Mg(BF4)F (C2/c, #15) was studied in AFQMC on the volume (with the RPA's size correction), where its volume from auxiliary-field quantum Monte Carlo equals 11.69 A^3/atom and its AFQMC volume correction equals 1.2 %.